DFT results

crystal; system; theory; remark; result
Ge (Fd-3m) with Zn on 0.781% of the Ge sites (3.4×10²⁰ cm⁻³); periodic array of neutral dopants, at the undoped r2SCAN lattice, no spin-orbit coupling, conduction band edge taken at L; r2SCAN meta-GGA; not checked against measurements; "penetration of the Fermi level into the valence band 0.291 eV; E_CBM − EF 0.653 eV"
beryllium-doped GaAlAs₂ (P-4m2) with [Be_Al] = 1.4×10²¹ cm⁻³ (12.5% of that sublattice); ordered alloy supercell, periodic charge-neutral doping, pristine r2SCAN lattice constants, SOC not included; r2SCAN meta-GGA; not checked against measurements; "penetration of the Fermi level into the valence band 0.286 eV; E_CBM − EF 1.675 eV"
SiGe (F-43m) with V on 6.25% of the Si sites (1.5×10²¹ cm⁻³); ordered alloy, periodic array of neutral dopants, at the undoped r2SCAN lattice, no spin-orbit coupling; r2SCAN meta-GGA; not checked against measurements; EV − EF (undoped host with the same number of holes in jellium) 0.448 eV
GaSb:C (F-43m, N_C = 5.5×10²⁰ cm⁻³, 3.12% of Sb sites); neutral dopant repeated periodically, cell clamped at the dopant-free r2SCAN+rVV10 lattice, SO coupling ignored; r2SCAN meta-GGA; not checked against measurements; "valence band maximum minus Fermi energy for the pristine crystal with an equal number of holes in the rigid-band picture 0.254 eV; rigid-band density of states at the Fermi level of the undoped host at the same hole concentration 3.4e+21 per eV per cm³"
Se-site-doped 2H-WSe₂ (P63/mmc) with an atomic ratio P/(Se + P) of 2.08% (6.7×10²⁰ cm⁻³); bulk layered material, ordered neutral dopants, lattice constants fixed at pristine r2SCAN+rVV10 values, SOC neglected; LAK on r2SCAN+rVV10 geometries; not checked against measurements; "valence band maximum minus Fermi energy for the pristine crystal with an equal number of holes in the rigid-band picture 0.300 eV; rigid-band density of states at the Fermi level of the undoped host at the same hole concentration 5.2e+21 per eV per cm³"
GaSb (F-43m) with a substitutional cadmium concentration of 1.1×10²¹ cm⁻³ (6.25% of the gallium sublattice); neutral dopant repeated periodically, cell clamped at the dopant-free r2SCAN+rVV10 lattice, SO coupling ignored; TASK on r2SCAN geometries; not checked against measurements; EV − EF (undoped host with the same number of holes in jellium) 0.413 eV
thallium-doped Si₃Ge (P-4m2) with [Tl_Si] = 1.5×10²¹ cm⁻³ (4.17% of that sublattice); ordered alloy, periodic neutral dopants, site beside 2 Si and 2 Ge, undoped r2SCAN lattice, site symmetry mm2, no SOC; HSE06 on r2SCAN geometries; "not checked against measurements; another form is close in energy, and other methods may prefer it; the band is ill-defined at some k-points; the Fermi level is uncertain"; "penetration of the Fermi level into the valence band 0.389 eV; E_CBM − EF 1.019 eV"
AlSb:C (F-43m, N_C = 2.7×10²⁰ cm⁻³, 1.56% of Sb sites); neutral dopant repeated periodically, cell clamped at the dopant-free r2SCAN+rVV10 lattice, SO coupling ignored; r2SCAN meta-GGA; not checked against measurements; EV − EF (undoped host with the same number of holes in jellium) 0.110 eV